{"formula": "reaction Rh(C2H4)2(acac)(g) → Rh(s) + 2 C2H4(g) + 3/2 C2H2(g) + 2 CO(g) + 2 H2(g)", "case": "acac: acetylacetonate", "xc": "RPBE//rev-vdW-DF2", "remark": "this method missed its lab check, putting depositions too far uphill", "electronic energy change of the reaction, ΔE [eV]": 5.82, "ΔG_rxn (200 °C, each gas at 1 bar) [eV]": 0.39, "ΔG_rxn (300 °C, each gas at 1 bar) [eV]": -0.57, "ΔG_rxn (400 °C, each gas at 1 bar) [eV]": -1.53}
{"formula": "non-crystalline HfO₂ carrying 6.7 OH per nm² of surface", "case": "surface Hf atom (bonded to 6 O, and to O of the adsorbate; 3.2 Å below the adsorbate-free surface's top heavy atom) beside intact adsorbed acetic acid, coverage 0.84 per nm²", "xc": "PBEsol ΔSCF on r2SCAN+rVV10 geometries", "remark": "its lab check passed, but had no case like this; one small patch, and a learned potential made the glass; less sure for a transition metal in a compound", "XPS chemical shift of Hf 4f7/2 from the substrate component [eV]": 0.36}
{"formula": "free-standing (001) slab of polar orthorhombic (Pca21) ZrO₂ with 6 cation layers", "case": "polar axis c, 1×2 cell, with 2 × (OH⁻ added on the positive face and H⁺ added on the negative face), doped with 2 N for O and 1 O vacancy per 53 Å² cell, dopants in the outermost cation layer at the polarization's positive face", "xc": "r2SCAN on r2SCAN+rVV10 geometries", "remark": "the same calculation in r2SCAN+rVV10 missed its lab check; includes a lasting rearrangement of the host; the doped film is only metastable with the dopants in the middle", "E_seg relative to the film center (negative favors segregation) [eV per N]": -1.026}
{"formula": "elementary step Mo(C₆H₆)* → Mo* + C₆H₆* on the Si-terminated Mo₃Si(110) slab", "xc": "rev-vdW-DF2", "remark": "this method puts whole depositions too far uphill", "reaction energy for separately adsorbed reactants and products [eV]": 1.83}
{"formula": "an isolated pair of neutral Ar and La atoms", "case": "lowest electronic state found, spin-unrestricted", "xc": "scalar-relativistic r2SCAN", "remark": "spin-contaminated, so the true ground state's may differ", "excess of α over β electrons at an interatomic distance of 0.3 Å": 1, "excess of α over β electrons at an interatomic distance of 0.35 Å": 1, "excess of α over β electrons at an interatomic distance of 2.2 Å": 1, "excess of α over β electrons at an interatomic distance of 2.4 Å": 1, "excess of α over β electrons at an interatomic distance of 2.6 Å": 1, "excess of α over β electrons at an interatomic distance of 2.8 Å": 1}
{"formula": "α-cristobalite SiO₂(101) slab terminated by 4.9 single Si–OH groups per nm² of surface", "case": "etch step (*O)3Si(CF3) + HCl(g) → (*O)3SiCl + CHF3(g) (HCl replacing CF3), 1.63 nm² cell", "xc": "r2SCAN+rVV10", "highest occupied eigenvalue of the reacted slab, referenced to the vacuum level, with no gas-phase products present [eV]": -8.24, "E_LUMO of the reacted slab (E_vac = 0, any gas product removed) [eV]": -1.60, "outward dipole difference per cell, μ_final − μ_initial, between the surfaces after and before the step, with any gaseous product desorbed [e Å]": 0.10}
{"formula": "clean Ru(0001)", "case": "reaction MoO2Cl2 → MoO2Cl* + Cl* at a full inhibitor layer of acetylacetone (enol) (bound by Hacac → C5H7O2* + ½ H2; 2.5 per nm²), less one molecule per cell,, 1.57 nm² cell, gas at 10 Pa", "xc": "transition-state theory on optB88-vdW//r2SCAN+rVV10", "remark": "not checked against measurements; an upper limit; with estimated vibrations", "base-10 logarithm of the per-site net rate in s⁻¹ at 250 °C, assuming no competing reactions": 4.2, "base-10 logarithm of the per-site net rate in s⁻¹ at 400 °C, assuming no competing reactions": 4.2, "base-10 logarithm of the per-site net rate in s⁻¹ at 550 °C, assuming no competing reactions": 4.0}
{"formula": "CH2NH adsorbed on Ni/Si-terminated NiSi(111)", "xc": "optB88-vdW//rev-vdW-DF2", "remark": "the same calculation in rev-vdW-DF2 missed its lab check on binding energies", "harmonic ΔG_ads at 200 °C, 10 Pa [eV]": -1.00, "harmonic ΔG_ads at 300 °C, 10 Pa [eV]": -0.72, "harmonic ΔG_ads at 400 °C, 10 Pa [eV]": -0.44}